displacement of 2 H₂O from aqueous [Fe(C₂H₈N₂)₂(H₂O)₂]³⁺ by one C₂H₈N₂ to form [Fe(C₂H₈N₂)₃]³⁺, ligand, in any protonation state: ethylenediamine | PBE0-D3(BJ)/SMD//B3LYP-D4 with no outer waters (remark: the same calculation in ωB97M-V/SMD missed its lab check; the method's mean absolute error on like measurements is 10.0 log units) | log K for binding at 25 °C: 20.5
orthorhombic antipolar HfO₂ (space group No. 61, Pbca) containing magnesium on 6.25% and molybdenum on 6.25% of its cation sites, zero external stress, random alloy modelled by one Hf₂₈Mg₂Mo₂O₆₄ SQS | r2SCAN+rVV10 | volume/cation: 32.54 Å^3
aqueous Si(CH2CH2CF3)(CH3)2-OSiH3, before any attack on the bond shown by the dash | ωB97M-V/SMD//B3LYP-D4 | Si-O WBO (bond to leaving group): 0.71 | intrinsic atomic orbital (IAO) charge on the Si center: 1.59 e | IAO atomic charge on the departing O atom: -1.00 e | ε_HOMO: -10.181 eV | LUMO energy (may be a diffuse state): 0.940 eV
amorphous In-Ga oxide (In:Ga = 1:5), O atom (bonded to 3 Ga; 2.62 Å from the defect) at interstitial H (charge +1; as a hydroxyl; nearest metals Ga at 2.5 Å, In at 2.6 Å, Ga at 2.6 Å, In at 2.6 Å and Ga at 2.7 Å) | HSE06 on r2SCAN geometries (remark: such values missed their lab check; a learned potential made the glass) | ¹⁷O quadrupole coupling constant (C_Q): 5.60 MHz
oxygen-vacancy–hydrogen complex near the interface of a-SiO₂-capped β-Ga₂O₃(2̄01), 1.0 Å into β-Ga₂O₃ from interface 1 | DFT-HSE06 (remark: one site in one model; a nearby site is lower; a lower state of another sort isn't counted; the passivant doesn't stay bonded at the defect; includes a wider rearrangement of the stack; its depth differs with its charge; not checked against measurements) | binding energy (positive if bound) relative to a free H atom (Fermi level at the VBM of β-Ga2O3): 6.55 eV | binding energy (positive if bound) relative to a free H atom (Fermi level at mid-gap of β-Ga2O3): 4.46 eV
H at an interstitial site in amorphous In-Ti oxide (In:Ti = 5:1 at. ratio), q = -1, O–H group with O–In = 2.29, 2.30, 2.31 Å and H···O = 1.52 Å to the next O | DFT-r2SCAN (remark: a learned potential made the glass; this method's wavenumbers just missed their lab check) | harmonic O-H stretching frequency: 2662 cm⁻¹ | oxygen–hydrogen bond length: 1.018 angstrom | H Bader charge: 0.62 e
adsorbate-free Cu(111), surface Cu atom (bonded to H and 9 Cu; level with the adsorbate-free surface's top heavy atom; one of 2 alike) beside the adsorbed product of the step C5H5* → C5H4* + H* (earlier: Cp is adsorbed alone), coverage = 1.14/nm2 | PBEsol ΔSCF on r2SCAN+rVV10 geometries (remark: its lab check passed, but had no case like this; the product may have lower forms) | Cu 2p3/2 core-level binding energy relative to E_F (calibrated against one experimental peak): 932.74 eV | Cu 2p3/2 chemical shift referenced to the substrate's own Cu 2p3/2 line: -0.08 eV
amorphous In-Zn-O with In:Zn = 2:1, O atom (bonded to 2 In and 1 Zn; 3.94 Å from the defect) at interstitial H (charge +1; as a hydroxyl; nearest metals In at 2.7 Å, In at 2.8 Å, Zn at 2.8 Å, In at 2.9 Å and In at 3.1 Å) | DFT-r2SCAN (remark: such values missed their lab check; a learned potential made the glass) | ¹⁷O quadrupole coupling constant (C_Q): 4.23 MHz | quadrupole asymmetry parameter η: 0.55
SiO₂(101) (α-cristobalite, single SiOH: 4.9 nm⁻²), N atom (in C9H17N2O3Zr; bonded to 2 C and Zr; one of 2 alike) of the adsorbed product of the step O-Zr(C5H5)(NMe2)2* + O3 → O-Zr(NMe2)2(C5H5O3)* (earlier: ZrCp(NMe2)3 binds at O-H and loses NMe2 as HNMe2), coverage = 0.61/nm2 | r2SCAN ΔSCF on r2SCAN+rVV10 geometries (remark: not checked against measurements; the product may have lower forms) | core-electron binding-energy shift, N 1s, relative to N bonded to 2 C and Zr in ZrCp(NMe2)3 gas, averaged over 3 such sites: 0.47 eV | initial-state part of the N 1s shift (relative to N bonded to 2 C and Zr in gaseous ZrCp(NMe2)3, a mean over 3 such atoms): 1.05 eV | final-state (screening) part of the N 1s shift (relative to N bonded to 2 C and Zr in gaseous ZrCp(NMe2)3, a mean over 3 such atoms): -0.58 eV
reaction Zr(cyclo[CCHCHCHCH])(Cp)* → Zr(Cp)* + cyclo[CCHCHCHCH]* on Al-terminated D023-ZrAl3(110) | harmonic transition-state theory on rev-vdW-DF2 (remark: this method missed its lab check on barriers; an adsorbate's ring lies on the surface, and has nearly left its metal) | lg(k_fwd/s⁻¹) at 200 °C: 3.1 | lg(k_fwd/s⁻¹) at 300 °C: 4.9 | lg(k_fwd/s⁻¹) at 400 °C: 6.2
the reaction CH3NH2* → CH3* + NH2* on Sc/Si-terminated ScSi(010) (axes c < a < b) | rev-vdW-DF2 | carbon-nitrogen distance in the activated complex (bond being broken): 2.17 angstrom | rigid-slab imaginary frequency at the first-order saddle point, given as a positive number: 476 cm⁻¹ | net Bader charge on the adsorbate in the activated complex: -0.62 e | zero-point energy correction to the forward activation energy: -0.20 eV
B4C (Cm), Bi on C's site, on the 2a site with 6 B neighbours at a mean 1.74 Å | G0W0@r2SCAN + r2SCAN relaxation energies (remark: spin-orbit coupling matters here, and is left out; the host's gap may be too narrow; not converged with the cell's size; not checked against measurements) | trap level E_t − E_v (1-/1+): 2.93 eV
a-InGaZnO (In:Ga:Zn = 1:2:1), Ga atom (bonded to 4 O; 3.16 Å from the defect) at an O vacancy holding two H (charge +2; as one H on metal and a hydroxyl; the missing O was bonded to 2 Ga and 1 Zn; nearest metals Ga at 1.6 Å, Zn at 2.7 Å, Ga at 2.8 Å, Ga at 2.8 Å and Ga at 3.1 Å) | LAK on r2SCAN geometries (remark: such values missed their lab check; a learned potential made the glass) | gallium-71 quadrupolar coupling C_Q: 22.6 MHz
thermal ALD of Ir on Ir(100) from Ir(MeCp)(cod), then H2O, doses: 10 Pa for 2 s then 100 Pa for 10 s, with 5 s purges, cod: 1,5-cyclooctadiene | a mean-field microkinetic model on optB88-vdW//rev-vdW-DF2 (worse than guessing on published processes) (remark: this model missed its lab check; the model has no sink for the precursor's carbon, so any that stays limits growth; no growth of Ir, with solid C favoured; that may be false, as this functional puts deposition too far uphill) | net growth per cycle of iridium at a deposition temperature of 100 °C: 0.00 atoms/nm² | net growth per cycle of iridium at a deposition temperature of 200 °C: 0.00 atoms/nm²
a-InGaZnO (In:Ga:Zn = 3:2:1), O atom (bonded to 3 In and 1 Ga; 3.18 Å from the defect) at an O vacancy (charge 0; the missing O was bonded to 1 In, 1 Ga and 2 Zn; nearest metals In at 1.7 Å, Zn at 1.9 Å, Zn at 2.2 Å, Ga at 2.6 Å and In at 3.6 Å) | DFT-r2SCAN (remark: not checked against measurements; a learned potential made the glass; includes a lasting rearrangement of the glass; with the core hole its sign may differ) | O 1s binding energy shift in the initial-state approximation, relative to the O mean in the pristine film: 0.57 eV | O 1s binding energy shift without final-state effects, relative to the same atom in the absence of the defect: 0.05 eV
bulk ZnTe (F-43m) in which 1.56% of the tellurium sites are occupied by arsenic (impurity density 2.8×10²⁰ cm⁻³), ordered neutral dopants, r2SCAN+rVV10 lattice parameters of the pristine host, spin-orbit coupling neglected | DFT-r2SCAN (remark: not checked against measurements) | dopant-induced VB edge shift (host-core reference): 0.048 eV | valence-band-edge spectral weight after doping: 95 % | arsenic character of the valence band edge: 3.1 % | CBM shift upon doping, with host-core alignment: 0.009 eV | conduction-band-edge spectral weight after doping: 100 % | projection of the CBM state onto As: 0.8 %
perovskite SrTiO3 with 2 Na for Sr and 2 Ta for Ti in 8 formula units, one quasi-random cell, stress-free, space group Cm, pseudocubic axes a ≤ b ≤ c | DFT-PBEsol (remark: not checked against measurements; the cell is polar, so this may be a frozen ferroelectric's response; omits the quantum motion that keeps real SrTiO3 non-polar; includes local shifts around the defects) | P_ion (formal charges): 15.1 μC cm⁻²
crystalline HfF₄ (C2/c), etch reaction HfF4(s) + 2 CH3CN(g) → HfF4(CH3CN)2(g) | HSE06-D3(BJ)//r2SCAN+rVV10 (remark: only r2SCAN+rVV10 has a lab check's verdict) | net reaction energy per atom removed: 1.13 eV
Cl on O's site in amorphous Ga-Zn oxide (Ga:Zn = 2:1), at an O site originally bonded to Ga at 1.83 Å, Ga at 1.84 Å, Zn at 2.02 Å | HISS (remark: a learned potential made the glass; not checked against measurements; one site in one model; includes a lasting rearrangement of the glass) | Fermi level, counted upwards from the conduction band minimum, at which the ion takes two electrons and parts into a neutral O vacancy and a distant ion (charge +1): -0.19 eV
Si(100)-(2×1), with one H on each dimer atom, band of the symmetric stretch of H bonded to two B (the higher in wavenumber of 2 such; one mode per cell) at the reacting site after the step Si-H* + B2H6 → Si-B2H5* + H2, 1.2 nm² cell | DFT-PBEsol (remark: the product may have lower forms) | vibrational frequency in the harmonic approximation: 2128 cm⁻¹
rhombohedral LaAlO3 (R-3c), F migration by the interstitial mechanism, path: the lowest for long-range travel within one plane, charge +1 | DFT-r2SCAN (remark: rough, as the host's stress is far from linear; depends on the cell's size; a rival form or path lies close; it may have changed its form; not checked against measurements) | E_m under [100] uniaxial stress at -1% strain (most favourable orientation): 2.061 eV | E_m under [100] uniaxial stress at +1% strain (most favourable orientation): 2.022 eV
glassy In₂O₃, one He atom, lowest-energy interstitial site of one cell, centre 2.28 Å from the nearest pristine host atom, shortest contact with the host He···In 2.36 Å, static configuration | r2SCAN+rVV10 (remark: a learned potential made the glass) | net Bader charge of the helium atom: -0.04 e | maximum host-atom displacement: 0.11 angstrom | glass-network distortion energy ΔE_dist: 0.05 eV
single indium adatom at an A-type step, with its square microfacet, on Au(111) | r2SCAN+rVV10 (remark: this method missed its lab check on barriers) | diffusion barrier for hops on the terrace above the step: 0.073 eV | hopping activation energy along the base of the step: 0.275 eV | activation energy for hopping down over the step edge, starting at the upper edge: 0.121 eV | Ehrlich–Schwoebel barrier for hopping (step-descent saddle energy minus terrace saddle energy): 0.038 eV | exchange barrier for interlayer transport down the step, measured from the upper-edge site: 0.101 eV | excess energy of the exchange-descent transition state over the terrace-diffusion transition state: 0.018 eV
perovskite BaTiO3 with 6 La for Ba and 6 Al for Ti in 8 formula units, one quasi-random cell, stress-free, space group Ama2 | r2SCAN+rVV10 (remark: not checked against measurements) | mean distance between titanium and its coordinating neighbours: 1.938 angstrom | min. Ti bond length: 1.931 angstrom | Ti effective coordination number: 6 | max. Ti displacement from ideal site: 0.01 angstrom | max. O displacement from ideal site: 0.24 angstrom
amorphous In-Ga-O with In:Ga = 2:1, O atom (bonded to 1 In and 2 Ga; 2.83 Å from the defect) at an O vacancy holding one H (charge +1; as H on metal; the missing O was bonded to 3 In and 1 Ga; nearest metals In at 2.2 Å, In at 2.2 Å, In at 2.2 Å, Ga at 2.3 Å and Ga at 4.0 Å) | DFT-r2SCAN (remark: such values missed their lab check; a learned potential made the glass) | ¹⁷O quadrupole coupling constant (C_Q): 4.73 MHz | quadrupole asymmetry parameter η: 0.29
initially bare tetragonal SrTiO3(001), SrO-ended, after replacing 0.8 O per nm² by 2 Br each, removal of one surface atom as SrBr2(g), 1.21 nm² cell | rev-vdW-DF2//r2SCAN+rVV10 (remark: not checked against measurements; an upper bound) | minimum removal energy over the sites sampled, any ligands coming from the surface: 5.68 eV
Mn on Pt's site in free-standing monolayer 1T-PtSe2 | r2SCAN+rVV10 + spin-orbit coupling (remark: such values missed their lab check) | trap level E_t − E_v (1-/0): 1.30 eV | trap depth E_c − E_t (1-/0): 0.09 eV | ε(0/-1) − E_vac: -4.45 eV | trap level E_t − E_v (2-/1-): 2.14 eV | trap depth E_c − E_t (2-/1-): -0.75 eV | ε(-1/-2) − E_vac: -3.61 eV
F transport along the coincidence interface of Rh(111) with α-Al₂O₃(0001), Al-terminated, coincidence-site match of 3:1 surface cells, θ = 30°, Al₂O₃ strain -2.2%, -2.2% | DFT-PBEsol (remark: the same calculation in r2SCAN missed its lab check; an idealized interface; some host atoms leave their sites in the lowest form; the cell's two interfaces act on each other across the thin layer) | E_seg relative to the most stable bulk Rh site (negative = bound): -2.52 eV
glassy GeSe, reaction Ge-Se + HCl → Ge-Cl + H-Se of one molecule with one Ge-Se bond, one site chosen for a low-lying TS, d(Ge–Se) = 2.55 Å, ∠Ge–Se–Ge = 107°, 2 Se on the attacked Ge, 2 Ge on the leaving Se | PBE0-D3(BJ) on r2SCAN+rVV10 geometries (remark: not checked against measurements; a learned potential made the glass) | pre-reactive complex energy relative to the separated reactants (free molecule and empty glass): 0.05 eV
gallium nitride, beryllium in an interstitial position adjacent to a substitutional indium impurity at the gallium site, charge +2, atom: Be with 3 N at 1.63 to 1.67 Å and 5 Ga at 2.24 to 2.57 Å, part of the defect | PBEsol ΔSCF on r2SCAN geometries (remark: such values missed their lab check, which had only other elements) | Be 1s core-level shift with respect to Be_Ga in the -1 charge state: 2.48 eV
hydroxylated monoclinic-phase ZrO₂(1̄11) at 4.5 bridging OH per nm², reaction O-H* + Ti(OiPr)4 → O-Ti(OiPr)3* + iPrOH (first ligand exchange), lateral cell size 1.33 nm² | rev-vdW-DF2//r2SCAN+rVV10 (remark: not checked against measurements) | overall reaction energy ΔE (isolated reactants → isolated products): -2.36 eV | reaction energy ΔE at the best site sampled, with reactants and products at infinite separation: -2.44 eV | ΔE_rxn from separated reactants to products still adsorbed on the surface: -2.18 eV | E_des of the gas-phase product: -0.18 eV
silicon vacancy (V_Si) in the vicinity of the Si(001)-Al₂O₃ interface, 1.8 Å into the Si from interface 2, the lower (001) face of Si against Al2O3, at a site bonded to 4 Si | HISS (remark: one site in one model; a nearby site is lower; a lower state of another sort isn't counted; the defect moves or rebonds away from this site; includes a wider rearrangement of the stack; the carrier is trapped on other atoms nearby; the same calculation in HSE06 missed its lab check) | U_eff (q = 0): 1.92 eV | U_eff (q = -1): 0.19 eV